Calculated properties

According to r²SCAN, Ti₃AlC (Pm3̄m) has a unit cell dimension a of 4.167 angstrom, a ρ_calc of 4.191 g/cc, a ⟨dNN⟩ of 2.256 angstrom and a mean bond length at the Ti site for 2-fold coordination of 2.083 angstrom. In the lab, it shows a = 4.15 Å (ordered fcc).
At the GGA-PBEsol level, SrAu₂Al (R3̄m) (remark: without LO-TO splitting) shows a highest Γ-point phonon frequency of 277 cm⁻¹.
At the r²SCAN level, NiAs-type TiS (-3.6% uniaxial deformation along [11̄00], cell otherwise fixed) shows a ⟨dNN⟩ of 2.440 angstrom, a shortest S–neighbor distance in the first coordination shell of 2.440 angstrom and a longest S–X distance (X = first-shell neighbor) of 2.456 angstrom.
At the LDA level, BaSr₂W₂O₉ (R3m) (remark: doubtful: the cell and its end members may not have kept one structure) shows a Ba₃W₂O₉–Sr₃W₂O₉ mixing energy (R3̄m endmembers as reference) of 5.059 meV/atom.
At the HSE level, WPtAg (P4/nmm) (+2.4% equibiaxial strain in (001)) shows a theoretical VBM–CBM gap of 0.00 eV.
At the LC-ωPBE level, RbK₂ReO₄ (I4̄) (remark: without LO-TO splitting) shows a highest Γ-point phonon frequency of 911 cm⁻¹.
At the r²SCAN level, MgCdS₂ (R3m) (+0.5% [0001] uniaxial strain) (remark: without LO-TO splitting) shows a highest Γ-point phonon frequency of 338 cm⁻¹.
At the PBEsol+D3 level, SiSeS (I212121) shows a theoretical VBM–CBM gap of 2.17 eV.
At the rVV10 level, HfMo2O8 (P-3m1) (-1.2% biaxial strain in the (0001) plane) (remark: without LO-TO splitting) shows a highest Γ-point phonon frequency of 990 cm⁻¹.
At the rev-vdW-DF2 level, Ta5MoCN5 (P3m1) shows a N(E) within ~0.4 eV of EF of 0.247 states/eV per atom.
At the PET-OMAD-S (machine-learned potential) level, Sr3AsCl3 (Pm-3m) shows a ΔHf of -2.07 eV per atom.
At the PET-OMAD-S (machine-learned potential) level, Al₂Se₂Te (I4₁md) (-1.5% [100] uniaxial strain) shows a strain-induced change in total energy of 1.167 meV/atom and a longitudinal stress in uniaxial tension (+) or compression (−) of -0.880 GPa.